* rutile MgF2, O interstitial, with the pure elements as reservoirs: HSE06 hybrid DFT (remark: a lower state may be missing; the guest may have taken a host atom's site; not checked against measurements) E_form at the VBM (q = -2) 14.47 eV
* wurtzite GaN in P63mc, interstitial Mn, in the growth that favours it most, with chemical potentials relative to the elements of -0.39 eV for Mn: r²SCAN with HSE06 band edges (remark: a lower state may be missing; not checked against measurements) E_form at the VBM (q = +2) 1.02 eV, E_form at the VBM (q = +1) 3.43 eV, E_form at the VBM (q = 0) 6.50 eV, defect formation energy with EF halfway between the VBM and CBM 4.23 eV